Calculations on Er11Co4Al9 (Cmmm) with r2SCAN+rVV10 yield an interfacial adhesion work W_adh with Cu(001) at the r²SCAN+rVV10 level of 1.11 J m-2. Calculations on ZrNiGa (P-62m) (partner: Cu(001)) with r2SCAN+rVV10 yield an interfacial adhesion work W_adh with Cu(001) at the r²SCAN+rVV10 level of 3.91 J m-2. Calculations on rhombohedral La4Ni2InB6 (No. 166) with r2SCAN+rVV10 yield an interfacial adhesion work W_adh with Cu(001) at the r²SCAN+rVV10 level of 2.56 J m-2. With r2SCAN+rVV10, we obtain for orthorhombic NbNiB3 (No. 63) an interfacial adhesion work W_adh with Cu(001) at the r²SCAN+rVV10 level of 3.09 J m-2, a γ_int with Cu(001) (r²SCAN+rVV10) of 1.04 J m-2 and a wetting ratio Wad/2γ with Cu(001) (r²SCAN+rVV10) of 0.76. With r2SCAN+rVV10, we obtain for cubic LiTiAl6 (No. 225) (partner: Cu(001), face: (0 0 1)) an interfacial adhesion work W_adh with Cu(001) at the r²SCAN+rVV10 level of 3.27 J m-2 and a wetting ratio Wad/2γ with Cu(001) (r²SCAN+rVV10) of 0.799. With r2SCAN+rVV10, we obtain for tetragonal TaRh4Al5 (No. 123) (partner: Cu(001), face: (0 0 1)) an interfacial adhesion work W_adh with Cu(001) at the r²SCAN+rVV10 level of 4.28 J m-2.